Calculated properties

Calculations on Ru/Co3/Cu1/Ag1 at +0.5% strain with spin-polarised PBEsol yield an E_vac − E_F of 4.61 eV and a cap work of separation of 3.80 J/m2.
Calculations on Au(100)|NiO|MgO at −1% strain with our DFT code (r2SCAN) yield an E_vac − E_F of 3.04 eV, an ordering energy (ΔE_ord) of 120 meV, a thin-film stress of 2.19 N/m and a W_sep of 0.763 J/m2.
With PBE+U, we obtain for silver (100) with successive NiO, MgO and NiO overlayers under 2% compression an E_vac − E_F of 3.71 eV, an ordering energy (ΔE_ord) of 94.0 meV, a thin-film stress of -8.59 N/m and a W_sep of 0.426 J/m2.
With VASP (PBE+U), we obtain for MnO/CaO/Mo(100) an E_vac − E_F of 2.76 eV, an ordering energy (ΔE_ord) of 16.4 meV, a thin-film stress of -6.19 N/m and a W_sep of 1.65 J/m2.
With Quantum ESPRESSO (ultrasoft), we obtain for Cu/Co1/Ni3/Co1/Rh1/Pd1/Zn1 at +2% strain an E_vac − E_F of 4.49 eV.
With PBE+U, we obtain for the Pd(100)/NiO/MgO heterostructure under 0.3% compressive strain an E_vac − E_F of 3.58 eV, an ordering energy (ΔE_ord) of 90.0 meV and a W_sep of 0.775 J/m2.
Calculations on the Mo(100)/ZnO/MnO stack under 0.5% compressive strain with VASP (PBE+U) yield an E_vac − E_F of 2.80 eV, an ordering energy (ΔE_ord) of 14.6 meV, a thin-film stress of -1.31 N/m and a W_sep of 2.96 J/m2.
Calculations on the Os/Co2/Pt2 heterostructure with Quantum ESPRESSO (ultrasoft) yield an E_vac − E_F of 5.88 eV and a cap work of separation of 5.03 J/m2.
Calculations on tungsten (100) with layers of CaO, MnO and MgO (bottom to top) at −1% strain with VASP (PBE+U) yield an E_vac − E_F of 2.37 eV, an ordering energy (ΔE_ord) of 33.9 meV, a thin-film stress of -5.20 N/m and a W_sep of 1.86 J/m2.
Calculations on the Ru/Co2/Rh1 stack under +0.5% strain with spin-polarised PBEsol yield an E_vac − E_F of 5.08 eV.
Calculations on Ag(100)|NiO|NiO|NiO at −1.3% strain with VASP (PBE+U) yield an E_vac − E_F of 3.54 eV, an ordering energy (ΔE_ord) of 63.0 meV and a W_sep of 0.437 J/m2.
Calculations on the Pt/Co2/Ag3 heterostructure with Quantum ESPRESSO (ultrasoft) yield an E_vac − E_F of 4.74 eV.
With spin-polarised PBEsol, we obtain for platinum coated in turn with Ni1, Co3, Pt1 and Zn1 (strain −2.5%) an E_vac − E_F of 4.58 eV.
Calculations on Os/Co3/Cu2 at −0.8% strain with Quantum ESPRESSO (ultrasoft) yield an E_vac − E_F of 4.65 eV and a cap work of separation of 3.77 J/m2.
With VASP (PBE+U), we obtain for MnO/MgO/Mo(100) under 2% compressive strain an E_vac − E_F of 2.21 eV, an ordering energy (ΔE_ord) of 16.2 meV, a thin-film stress of 0.536 N/m and a W_sep of 2.06 J/m2.
With spin-polarised PBEsol, we obtain for the Pd/Co3/Re5 stack under +0.5% strain an E_vac − E_F of 5.04 eV and a cap work of separation of 5.80 J/m2.
Calculations on Pt/Co1/Re1/Ag1 at −0.8% strain with spin-polarised PBEsol yield an E_vac − E_F of 4.82 eV and a cap work of separation of 7.02 J/m2.
With spin-polarised PBEsol, we obtain for Os(substrate)/Co2/Re1/Ag2 strained by −0.8% an E_vac − E_F of 4.72 eV and a cap work of separation of 6.47 J/m2.
Calculations on Ag(100)|MnO|MnO|MnO at −0.5% strain with VASP (PBE+U) yield an E_vac − E_F of 4.51 eV, an ordering energy (ΔE_ord) of -11.3 meV and a W_sep of 1.39 J/m2.
With Quantum ESPRESSO (ultrasoft), we obtain for Rh(substrate)/Co2/Re1/Ag1 strained by +0.5% an E_vac − E_F of 4.92 eV.
With Quantum ESPRESSO (ultrasoft), we obtain for Pt(substrate)/Co3/Rh1/Ag1 strained by −2% an E_vac − E_F of 4.74 eV and a cap work of separation of 5.42 J/m2.
Calculations on Ag(100)|ZnO|NiO|ZnO at +0.7% strain with PBE+U yield an E_vac − E_F of 3.75 eV, an ordering energy (ΔE_ord) of 66.5 meV, a thin-film stress of -1.85 N/m and a W_sep of 0.359 J/m2.
With spin-polarised PBEsol, we obtain for the strained Rh/Ni2/Co1/Re1/Au1/Ag1 multilayer (ε = +0.8%) an E_vac − E_F of 4.89 eV and a cap work of separation of 6.73 J/m2.